When an O atom (neighbours Ga at 1.85 Å (which has 4 O), Zn at 1.93 Å (4 O), Zn at 1.98 Å (4 O); 2.48 Å from the defect) at an O vacancy holding one H (charge -1; as H on metal; the missing O was bonded to 2 In and 1 Ga; nearest metals In at 1.9 Å, Ga at 1.9 Å, In at 2.4 Å, Zn at 2.6 Å and Zn at 3.3 Å) in amorphous In-Ga-Zn oxide (In:Ga:Zn = 2:1:3) is calculated with LAK ΔSCF on r2SCAN geometries (remark: not checked against measurements; a learned potential made the glass; it may ionize in a larger cell; metals trap two of the electrons, and in HSE06 such forms are almost never as stable as charge +1; without the cell's charged background, about 0.2 eV higher per unit of positive charge), the core-electron binding energy shift ΔCEBE of O 1s from the O mean in the defect-free film is -0.09 eV. We ran PBEsol ΔSCF on HSE06 geometries on an added O atom (bonded to 1 H at 0.96 Å, 1 Ga at 1.84 Å and 1 Al at 1.96 Å; 0.7 Å into the amorphous Al2O3 from the interface at the Ga face (0001) of Al0.25Ga0.75N) at a Ga dangling bond (backed by three N) with added OH (charge 0; 0.3 Å into the amorphous Al2O3 from the interface at the Ga face (0001) of Al0.25Ga0.75N) in a stack of Al<sub>0.25</sub>Ga<sub>0.75</sub>N(0001) with an overlayer of Al<sub>2</sub>O<sub>3</sub> (remark: atoms' shifts narrowly missed their lab check; one small model of the interface; the glass has partly ordered) and found that its O 1s BE shift (reference: mean peak position inside the amorphous Al<sub>2</sub>O<sub>3</sub>, defect absent) is 0.93 eV, its O 1s core-level shift in the initial-state approximation, relative to the average for atoms inside the amorphous Al<sub>2</sub>O<sub>3</sub> in the absence of the defect is 0.78 eV and its core-hole screening part of the oxygen 1s XPS peak shift from the mean position inside the defect-free amorphous Al<sub>2</sub>O<sub>3</sub> layer is 0.15 eV. When an O atom (neighbours Zn at 1.92 Å (which has 3 O), In at 2.21 Å (6 O), In at 2.22 Å (5 O), In at 2.48 Å (4 O); 2.47 Å from the defect) at an O vacancy holding one H (charge +1; as H on metal; the missing O was bonded to 1 In and 2 Zn; nearest metals Zn at 1.8 Å, In at 2.1 Å, Zn at 2.4 Å, Zn at 3.4 Å and Zn at 3.5 Å) in amorphous In-Zn oxide (In:Zn = 1:1) is calculated with r2SCAN ΔSCF (remark: not checked against measurements; a learned potential made the glass; the structure isn't a minimum in HSE06; without the cell's charged background, about 0.2 eV higher per unit of positive charge), the core-electron binding energy shift ΔCEBE of O 1s from the O mean in the defect-free film is 0.13 eV. When an O atom (neighbours Ga at 1.84 Å (which has 4 O), Ga at 2.06 Å (5 O), In at 2.38 Å (6 O), In at 2.45 Å (6 O); 2.3 Å from the defect) at an O vacancy with one H 5.5 Å away (charge +1; as H on metal; the missing O was bonded to 1 In and 2 Ga; the metals nearest to the vacant site are Ga at 1.8 Å, Ga at 2.1 Å, In at 2.3 Å, Ga at 2.8 Å and Ga at 3.3 Å) in amorphous In-Ga-Zn oxide (In:Ga:Zn = 2:3:1) is calculated with LAK ΔSCF on r2SCAN geometries (remark: not checked against measurements; a learned potential made the glass; without the cell's charged background, about 0.2 eV higher per unit of positive charge), the core-electron binding energy shift ΔCEBE of O 1s from the O mean in the defect-free film is -0.01 eV. We ran r2SCAN ΔSCF on an O atom (neighbours Ga at 1.81 Å (which has 4 O), Zn at 2.00 Å (4 O), In at 2.11 Å (5 O)) in non-crystalline In–Ga–Zn oxide with [In]:[Ga]:[Zn] = 2:1:2 (sample 6, generated by quenching, no defect introduced) (remark: not checked against measurements; a learned potential made the glass) and found that its core-electron binding energy shift ΔCEBE of O 1s from the O mean in the defect-free film is -0.19 eV. We ran r2SCAN ΔSCF on r2SCAN+rVV10 geometries on a surface O atom (bonded to 3 La, and to Al of the adsorbate; 0.3 Å below the adsorbate-free surface's top heavy atom) beside the adsorbed product of the step O-H* + AlMe3 → O-AlMe2* + CH4 on hydroxylated hexagonal La<sub>2</sub>O<sub>3</sub>(0001) (10.0 OH/nm²) (at a coverage of 0.83/nm²) (remark: its lab check passed, but had no case like this; one of several forms of this termination; the surface is metastable, as it has a lower form; the substrate's O line converged slowly; the product may have lower forms; a little less sure, as it converged slowly) and found that its XPS chemical shift of O 1s from the substrate component is 0.49 eV and its screening component of the substrate-referenced oxygen 1s binding-energy shift is 0.63 eV. We ran PBEsol ΔSCF on r2SCAN+rVV10 geometries on an O atom (bonded to Ru; one of 3 alike) of intact adsorbed RuO4 on fluorinated monoclinic HfO2(001), with 7.6 bridging F per nm² (coverage 0.95 per nm²) (remark: not checked against measurements; one of several forms of this termination; the surface is metastable, as it has a lower form; less sure, as electrons probably drifted into a level that the hole pulls down) and found that its chemical shift ΔE<sub>b</sub> of the oxygen 1s binding energy relative to oxygen bonded to ruthenium in RuO<sub>4</sub> vapour is -1.26 eV. When an O atom (of a hydroxyl; neighbours Ga at 1.91 Å (which has 4 O), Ga at 2.03 Å (5 O); H at 1.005 Å; 1.0 Å from the defect) at interstitial H (charge -1; as a hydroxyl; nearest metals Ga at 2.5 Å, Ga at 2.5 Å, Ga at 2.6 Å, Ga at 2.6 Å and Ga at 2.9 Å) in non-crystalline In-Ga oxide of metal composition In:Ga = 1:5 is calculated with r2SCAN ΔSCF (remark: a learned potential made the glass; metals trap two of the electrons, and in HSE06 such forms are almost never as stable as charge +1; includes a lasting rearrangement of the glass; without the cell's charged background, about 0.2 eV higher per unit of positive charge), the core-electron binding energy shift ΔCEBE of O 1s from the O mean in the defect-free film is 1.19 eV. When an O atom (bonded to 1 Si at 1.63 Å and 2 Al at 1.84 to 2.15 Å; 2.7 Å from the defect's centre; 0.3 Å into the amorphous SiO2 from the interface) at an O vacancy with added 2 H (charge 0; 1.3 Å into the amorphous Al2O3 from the interface) in a stack of non-crystalline Al<sub>2</sub>O<sub>3</sub> layer over a non-crystalline SiO<sub>2</sub> underlayer is calculated with r2SCAN ΔSCF on HSE06 geometries (remark: atoms' shifts narrowly missed their lab check; one small model of the interface), the ΔBE (O 1s, same atom, with defect minus without) is -0.29 eV. When an O atom (of a hydroxyl; neighbours Zn at 2.07 Å (which has 4 O), In at 2.15 Å (5 O), In at 2.35 Å (6 O); H at 0.995 Å; 0.99 Å from the defect) at an O vacancy holding two H (charge +2; as one H on metal and a hydroxyl; the missing O was bonded to 2 In and 2 Zn; nearest metals Zn at 1.8 Å, In at 2.4 Å, In at 2.4 Å, Zn at 2.8 Å and Zn at 3.6 Å) in non-crystalline In-Zn oxide of metal composition In:Zn = 1:5 is calculated with HSE06 ΔSCF on r2SCAN geometries (remark: a learned potential made the glass; without the cell's charged background, about 0.2 eV higher per unit of positive charge), the core-electron binding energy shift ΔCEBE of O 1s from the O mean in the defect-free film is 2.02 eV. When an O atom (bonded to S, and to Ru of the surface) of intact adsorbed SO2 on 1 ML H(fcc)/Ru(0001) (at a coverage of 0.99/nm²) is calculated with PBEsol ΔSCF on r2SCAN+rVV10 geometries (remark: not checked against measurements; a bond of the surface opens), the O 1s binding energy shift relative to O bonded to S in gas-phase SO<sub>2</sub> (work function of the adsorbate-free surface added) is -4.48 eV. We ran r2SCAN ΔSCF on HSE06 geometries on an O atom (bonded to 1 C at 1.47 Å and 1 Si at 1.65 Å with an angle of 128°; 5.0 Å from the defect's centre; 1.2 Å into the amorphous SiO2 from the interface) at an O vacancy (charge 0; 0.3 Å into the amorphous SiO2 from the interface) in a stack of SiO2 on 4H-SiC(1-100) (remark: atoms' shifts narrowly missed their lab check; one small model of the interface) and found that its O 1s BE shift (reference: mean peak position inside the amorphous SiO<sub>2</sub>, defect absent) is -0.32 eV. When an O atom (bonded to 1 P at 1.63 Å and 1 Si at 1.65 Å with an angle of 153°; bonded to the added P; at the Si/SiO2 interface at the channel's lower face) at a Si dangling bond (backed by two Si and one O) with P in place of the Si (charge 0; 0.4 Å into the Si from the Si/SiO2 interface at the channel's lower face) in a stack of HfO<sub>2</sub>/SiO<sub>2</sub> (IL)/Si(001) is calculated with HSE06 ΔSCF (remark: atoms' shifts narrowly missed their lab check; one small model of the interface), the ΔBE (O 1s, same atom, with defect minus without) is 0.17 eV. When an O atom (bonded to 1 H at 0.99 Å and 3 Hf at 2.23 to 2.52 Å; bonded to the added H; 6.7 Å into the amorphous HfO2 from the interface) at interstitial H (charge +1; 6.7 Å into the amorphous HfO2 from the interface) in a stack of amorphous HfO2 on monolayer WSe2 is calculated with PBEsol ΔSCF on HSE06+D3(BJ) geometries (remark: atoms' shifts narrowly missed their lab check; one small model of the interface; includes a wider rearrangement of the stack), the O 1s BE shift (reference: mean peak position inside the amorphous HfO<sub>2</sub>, defect absent) is 1.38 eV, the O 1s core-level shift in the initial-state approximation, relative to the average for atoms inside the amorphous HfO<sub>2</sub> in the absence of the defect is 0.81 eV and the core-hole screening part of the oxygen 1s XPS peak shift from the mean position inside the defect-free amorphous HfO<sub>2</sub> layer is 0.57 eV. We ran HSE06 ΔSCF on r2SCAN geometries on an O atom (of a hydroxyl; neighbours Zn at 1.99 Å (which has 3 O), In at 2.17 Å (6 O), In at 2.30 Å (6 O); H at 1.025 Å; 1.03 Å from the defect) at interstitial H (charge -1; as a hydroxyl; nearest metals Zn at 2.3 Å, Zn at 2.5 Å, In at 2.6 Å, In at 2.6 Å and In at 2.8 Å) in non-crystalline In-Zn oxide of metal composition In:Zn = 1:2 (remark: a learned potential made the glass; it may ionize in a larger cell; metals trap two of the electrons, and in HSE06 such forms are almost never as stable as charge +1; includes a lasting rearrangement of the glass; without the cell's charged background, about 0.2 eV higher per unit of positive charge) and found that its core-electron binding energy shift ΔCEBE of O 1s from the O mean in the defect-free film is 1.15 eV. When an O atom (bonded to 1 Si at 1.60 Å and 1 Hf at 1.97 Å with an angle of 136°; 2.5 Å from the defect's centre; 0.8 Å into the amorphous SiO2 from the interface) at interstitial H (charge -1; 1.5 Å into the amorphous SiO2 from the interface) in a stack of monoclinic HfO<sub>2</sub>(001) film on an amorphous SiO<sub>2</sub> substrate is calculated with r2SCAN ΔSCF on HSE06 geometries (remark: atoms' shifts narrowly missed their lab check; one small model of the interface; atoms move off their sites; includes this model's interface dipole), the shift in the oxygen 1s binding energy from its average in the interior of the monoclinic HfO<sub>2</sub> in the structure without the defect is -0.49 eV. When an O atom (bonded to 1 H at 0.96 Å, 2 Zn at 2.07 to 2.16 Å and 1 In at 2.32 Å; bonded to the added H; 2.7 Å into the amorphous InGaZnO4 from the interface) at an O vacancy with added H (charge +3; 3.0 Å into the amorphous InGaZnO4 from the interface) in a stack of non-crystalline SiO<sub>2</sub> layer over a non-crystalline InGaZnO<sub>4</sub> underlayer is calculated with r2SCAN ΔSCF on HSE06 geometries (remark: atoms' shifts narrowly missed their lab check; one small model of the interface; includes a wider rearrangement of the stack; an unsure alignment; atoms move off their sites; the passivant doesn't stay bonded at the defect), the ΔBE (O 1s, same atom, with defect minus without) is 1.93 eV. We ran r2SCAN ΔSCF on HSE06 geometries on an O atom (bonded to 1 H at 0.96 Å and 3 Zr at 2.24 to 2.50 Å; bonded to the added H; 1.8 Å into the amorphous ZrO2 from the interface) at interstitial H (charge +1; 0.9 Å into the amorphous ZrO2 from the interface) in a stack of non-crystalline ZrO<sub>2</sub> layer over a non-crystalline SiO<sub>2</sub> underlayer (remark: atoms' shifts narrowly missed their lab check; one small model of the interface; includes a wider rearrangement of the stack) and found that its ΔBE (O 1s, same atom, with defect minus without) is 1.96 eV. We ran HSE06 ΔSCF on r2SCAN+rVV10 geometries on an O atom (in C5H7O2; bonded to C, and to Y of the surface) of reacted acetylacetone (enol) (split into C5H7O2 (on Y) and H (on O)) on fluorinated bixbyite-type Y<sub>2</sub>O<sub>3</sub>(111) with 3.1 F atoms/nm² in bridge sites (at a coverage of 0.52/nm²) (remark: not checked against measurements; other products may be lower) and found that its O 1s binding energy shift relative to O bonded to C in gas-phase acetylacetone is -0.97 eV. We ran r2SCAN ΔSCF on an O atom (bonded to 3 Ti at 1.99 to 2.36 Å and 1 Hf at 2.10 Å; 2.2 Å from the defect's centre; 1.2 Å outside the electrode's outer plane that the polarization points towards) at interstitial F (2.4 Å into the orthorhombic Hf0.5Zr0.5O2 from the electrode's outer plane that the polarization points towards) in a stack of o-phase Hf<sub>0.5</sub>Zr<sub>0.5</sub>O<sub>2</sub> MIM stack (TiN(111) electrodes, O excess of 5.6 atoms nm⁻²) (remark: atoms' shifts narrowly missed their lab check; one small model of the interface; the oxide has a head-to-head domain wall; the shift's zero is unsure by a few tenths of an eV) and found that its O 1s core-level binding-energy shift relative to the mean line 3 to 5.5 Å from the metal in the defect-free orthorhombic Hf<sub>0.5</sub>Zr<sub>0.5</sub>O<sub>2</sub> is -0.57 eV. When an O atom (bonded to C and Si; one of 2 alike) of intact adsorbed Si(OEt)4 on (110) surface of molybdenum with a 2×1 superstructure of oxygen in threefold hollows at half-monolayer coverage (at a coverage of 0.89/nm²) is calculated with PBEsol ΔSCF on r2SCAN+rVV10 geometries (remark: not checked against measurements; at best metastable, as a reacted form is lower; the hole is probably overscreened in this small cell), the core-level O 1s binding-energy shift (relative to O bonded to C and Si in gaseous Si(OEt)4, after adding the adsorbate-free surface's work function) is 0.23 eV. We ran PBEsol ΔSCF on r2SCAN+rVV10 geometries on an O atom (in OH; bonded to H, and to Si of the surface; donating an H bond to N) of reacted HCOOH (split into OH (on Si) and CHO (on N and Si)) on bare (0001) face of beta-Si<sub>3</sub>N<sub>4</sub> (at a coverage of 0.67/nm²) (remark: not checked against measurements; the surface is metastable, as it has a lower form; other products may be lower) and found that its ΔE<sub>B</sub>(O 1s) referenced to gas-phase HCOOH (O bonded to H and C) is -3.25 eV. We ran r2SCAN ΔSCF on HSE06 geometries on an O atom (bonded to 1 Si at 1.64 Å and 1 As at 1.83 Å with an angle of 110°; bonded to the added As; 0.9 Å into the amorphous Si3N4 from the interface) at a Si dangling bond (backed by two N and one O) with As in place of the Si (charge -1; spin moment 1 μB; 0.1 Å into the amorphous Si3N4 from the interface) in a stack of SiO<sub>2</sub> with an underlying Si<sub>3</sub>N<sub>4</sub> layer (remark: atoms' shifts narrowly missed their lab check; one small model of the interface; the mean of any spin-split line; includes this model's interface dipole) and found that its O 1s BE shift (reference: mean peak position inside the amorphous SiO<sub>2</sub>, defect absent) is -2.15 eV. When the complex formed by aluminum-site yttrium and aluminum-site gallium in alpha-Al<sub>2</sub>O<sub>3</sub> [R-3c, No. 167] (charge 0, atom: O with 2 Al at 1.83 to 1.85 Å, 1 Ga at 2.04 Å and 1 Y at 2.28 Å, 2.0 Å from the defect) is calculated with r2SCAN ΔSCF (remark: such values missed their lab check), the O 1s core-level binding energy shift from the defect-free crystal is -0.51 eV, the initial-state O 1s binding-energy shift with respect to the pristine crystal is -0.23 eV and the final-state relaxation contribution to the O 1s BE shift from the perfect-lattice value is -0.28 eV. When an O atom (bonded to 2 Hf at 2.01 to 2.02 Å and 1 Ti at 2.13 Å; 2.9 Å from the defect's centre; 2.1 Å into the monoclinic HfO2(001) from the electrode's outer plane) at interstitial C (0.5 Å outside the electrode's outer plane) in a stack of monoclinic HfO2(001) between Ti3AlC(001) electrodes is calculated with r2SCAN ΔSCF (remark: atoms' shifts narrowly missed their lab check; one small model of the interface; the stack's own moments are left out; the shift's zero is unsure by a few tenths of an eV), the O 1s XPS chemical shift relative to the average binding energy 3–5.5 Å from the metal electrode in defect-free monoclinic HfO<sub>2</sub>(001) is -0.96 eV. When an O atom (neighbours Zn at 1.93 Å (which has 5 O), Ga at 1.94 Å (3 O), Zn at 2.10 Å (4 O), Zn at 2.10 Å (4 O); 3.27 Å from the defect) at an O vacancy (charge 0; the missing O was bonded to 2 Ga and 2 Zn; nearest metals Zn at 1.5 Å, Ga at 1.5 Å, Zn at 2.3 Å, Ga at 2.3 Å and Ga at 3.5 Å) in non-crystalline In–Ga–Zn oxide with [In]:[Ga]:[Zn] = 1:3:2 is calculated with r2SCAN ΔSCF (remark: not checked against measurements; a learned potential made the glass), the core-electron binding energy shift ΔCEBE of O 1s from the O mean in the defect-free film is -0.40 eV. We ran LAK ΔSCF on r2SCAN geometries on an O atom (of a hydroxyl; neighbours Zn at 1.99 Å (which has 4 O), Zn at 2.01 Å (4 O), Zn at 2.04 Å (4 O); H at 1.028 Å; 1.03 Å from the defect) at interstitial H (charge -1; as a hydroxyl; nearest metals Zn at 2.2 Å, Zn at 2.3 Å, Zn at 2.4 Å, Zn at 2.5 Å and Zn at 2.8 Å) in non-crystalline Ga-Zn oxide of metal composition Ga:Zn = 1:1 (remark: a learned potential made the glass; metals trap two of the electrons; includes a lasting rearrangement of the glass; without the cell's charged background, about 0.2 eV higher per unit of positive charge) and found that its core-electron binding energy shift ΔCEBE of O 1s from the O mean in the defect-free film is 1.32 eV. When an O atom (neighbours Ga at 1.93 Å (which has 4 O), Zn at 1.95 Å (4 O), In at 2.14 Å (6 O); 2.53 Å from the defect) at an O vacancy holding one H (charge -1; as H on metal; the missing O was bonded to 1 In, 1 Ga and 1 Zn; nearest metals Zn at 1.5 Å, Ga at 1.8 Å, In at 2.0 Å, Ga at 2.7 Å and Zn at 3.5 Å) in non-crystalline In–Ga–Zn oxide with [In]:[Ga]:[Zn] = 2:1:1 is calculated with HSE06 ΔSCF on r2SCAN geometries (remark: not checked against measurements; a learned potential made the glass; the structure isn't a minimum in HSE06; it may ionize in a larger cell; metals trap two of the electrons, and in HSE06 such forms are almost never as stable as charge +1; without the cell's charged background, about 0.2 eV higher per unit of positive charge), the core-electron binding energy shift ΔCEBE of O 1s from the O mean in the defect-free film is -0.69 eV. When an O atom (bonded to N) of intact adsorbed N2O on pristine anatase TiO<sub>2</sub>(101) (at a coverage of 0.86/nm²) is calculated with HSE06 ΔSCF on r2SCAN+rVV10 geometries (remark: not checked against measurements; less sure, as electrons probably drifted into a level that the hole pulls down), the chemical shift ΔE<sub>b</sub> of the oxygen 1s binding energy relative to oxygen bonded to nitrogen in N<sub>2</sub>O vapour is -0.88 eV. We ran r2SCAN ΔSCF on the complex formed by indium-site zinc and indium-site aluminum in bixbyite In<sub>2</sub>O<sub>3</sub> (charge -1, on the In site with 6 O at 2.18 Å and the In site with 6 O at 2.13 to 2.23 Å, atom: O with 1 Al at 1.92 Å, 2 In at 2.12 to 2.19 Å and 1 Zn at 2.35 Å, 1.9 Å from the defect) (remark: such values missed their lab check) and found that its O 1s core-level binding energy shift from the defect-free crystal is -0.85 eV, its initial-state O 1s binding-energy shift with respect to the pristine crystal is -1.00 eV and its final-state relaxation contribution to the O 1s BE shift from the perfect-lattice value is 0.15 eV. We ran HSE06 ΔSCF on an O atom (bonded to 2 Si at 1.62 Å with an angle of 148°; 3.3 Å from the defect's centre; 2.5 Å into the amorphous SiO2 from the Si0.75Ge0.25/SiO2 interface at the channel's upper face) at a Si dangling bond (backed by one Ge, one O and one Si) with added NH2 (charge 0; 0.3 Å into the amorphous SiO2 from the Si0.75Ge0.25/SiO2 interface at the channel's upper face) in a stack of HfO<sub>2</sub>/SiO<sub>2</sub> on Si<sub>0.75</sub>Ge<sub>0.25</sub>(001) pseudomorphically strained to Si (remark: atoms' shifts narrowly missed their lab check; one small model of the interface; the alloy is an ordered stand-in) and found that its E<sub>B</sub>(O 1s) − mean E<sub>B</sub>(O 1s, interior of defect-free a-SiO<sub>2</sub> on the upper channel face) is 0.10 eV. We ran HSE06 ΔSCF on r2SCAN geometries on aluminum-site titanium in rhombohedral perovskite AlLaO<sub>3</sub> (charge +1, atom: O with 1 Al at 1.91 Å, 1 Ti at 1.94 Å and 4 La at 2.53 to 2.94 Å, 1.9 Å from the defect) (remark: such values missed their lab check) and found that its O 1s core-level binding energy shift from the defect-free crystal is 0.37 eV.